Simulation summary

- Ga₃MgSc₄ (R3̄m): r²SCAN interband ε2 averaged over 800–2500 nm 18
- GaIrNbRh (I4̄m2): r²SCAN interband ε2 averaged over 800–2500 nm 31
- IrMnTi₂ (P4/mmm): r²SCAN interband ε2 averaged over 800–2500 nm 23
- HfZn2In (P4/mmm): r²SCAN interband ε2 averaged over 800–2500 nm 18
- GaRu₂Ti (P4/mmm): r²SCAN interband ε2 averaged over 800–2500 nm 13
- AlN₃Sc₄ (P6₃/mmc): r²SCAN interband ε2 averaged over 800–2500 nm 17
- AgMgScSn (Pmmm): r²SCAN interband ε2 averaged over 800–2500 nm 21
- Ni₂Rh₂Zn (C2/m): r²SCAN interband ε2 averaged over 800–2500 nm 64
- Au₄In₃Y₂ (P3̄m1): r²SCAN interband ε2 averaged over 800–2500 nm 64
- YPt3B (P21/m): r²SCAN interband ε2 averaged over 800–2500 nm 35
- CaGaLa₂N (P4/mmm): r2SCAN+rVV10 interband ε2 averaged over 800–2500 nm 18
- AsMg₂Pd₈ (Immm): r²SCAN interband ε2 averaged over 800–2500 nm 41
- FeNiRhV (Pmmm): r²SCAN interband ε2 averaged over 800–2500 nm 36
- Nb₂PtS₂Se₄ (C2/m): r2SCAN+rVV10 interband ε2 averaged over 800–2500 nm 6.5
- Ga₈Pd₃Y₃ (Immm): r²SCAN interband ε2 averaged over 800–2500 nm 33
- Cr₄MnV₅ (P4/mmm): r²SCAN interband ε2 averaged over 800–2500 nm 18
- Rh₅Ti₃ (Cmmm): r²SCAN interband ε2 averaged over 800–2500 nm 41
- CaRh₂Sb₂ (C2/m): r²SCAN interband ε2 averaged over 800–2500 nm 18
- As₃PdSr₂ (Fmmm): r2SCAN+rVV10 interband ε2 averaged over 800–2500 nm 11
- CdGaSm (P6̄2m): r²SCAN interband ε2 averaged over 800–2500 nm 34
- Fe₅Ti₆ (Immm): r²SCAN interband ε2 averaged over 800–2500 nm 18
- Sc3Mg3IrGe2 (P-62m): r²SCAN interband ε2 averaged over 800–2500 nm 27
- AlNi₂Zn (P4/mmm): r²SCAN interband ε2 averaged over 800–2500 nm 12
- LiPtF6 (R-3): r²SCAN interband ε2 averaged over 800–2500 nm 0.26
- Ca2YGa8 (Immm): r²SCAN interband ε2 averaged over 800–2500 nm 23
- MgZrAu2Zn2 (P-3m1): r²SCAN interband ε2 averaged over 800–2500 nm 24
- ZrIr4Ga3 (P4/mmm): r²SCAN interband ε2 averaged over 800–2500 nm 19
- BaGe₂Pt₂ (Cmcm): r²SCAN interband ε2 averaged over 800–2500 nm 14
- Pt₂RhTa (P4/mmm): r²SCAN interband ε2 averaged over 800–2500 nm 32
- P₆TiY₅ (C2/m): r²SCAN interband ε2 averaged over 800–2500 nm 7.1
- AlAu₃Cu₄ (P4/mmm): r²SCAN interband ε2 averaged over 800–2500 nm 49
- AsORuSm (P4/nmm): r²SCAN interband ε2 averaged over 800–2500 nm 4.3